DFT results

NaLiSe2 [P3m1] (P3m1 order with 25% unlike pairs) was studied in PBE+D3(BJ) (remark: doubtful: it includes the strain energy of another functional's geometry), where its energy relative to the P3m1 order with 50% unlike pairs equals 1.399 meV/atom.